cubic Sc2O3 (Ia-3), Ce on Sc's site, on the 8a site with 6 O neighbours at a mean 2.12 Å / hybrid DFT (HSE06) / shortest Ce–O bond length, q = +1: 2.21 Å / off-center displacement of Ce (charge state +1): 0.00 Å / shortest Ce–O bond length, q = 0: 2.32 Å / off-center displacement of Ce (charge state 0): 0.00 Å